Simulation summary

With rev-vdW-DF2, we obtain for Co(CH3)Cl on Al/Co-terminated CoAl(110) (remark: this method missed its lab check) an energy of formation from Co(s), CH4(g), HCl(g) and H2(g) of 0.11 eV. With RPBE//rev-vdW-DF2, we obtain for OH adsorbed on Si/Ti-terminated Ti5Si3(0001) (remark: the same calculation in rev-vdW-DF2 missed its lab check; its magnetic state may differ from rev-vdW-DF2's; the program warned about an electronic state) a formation energy relative to H2O(g) and H2(g) of -1.77 eV.